Computed values

Cu3Au-type PtCu3, under biaxial strain of +1% in the (110) plane; PET-MAD-S 1.6 (machine-learned potential); atomic volume 12.7 A^3/atom
CaCu (P6_3/mmc); SevenNet-l3i5 (machine-learned potential); atomic volume 27.3 A^3/atom
Tl2SbBi (Ima2); r2SCAN; atomic volume 39.3 A^3/atom
FeMnNi3 (Cmcm), under 7.5 GPa; MACE-MPA-0 (machine-learned potential) (remark: doubtful: it relaxed to a cell whose proportions differ from the given one's by over 8%); atomic volume 11.0 A^3/atom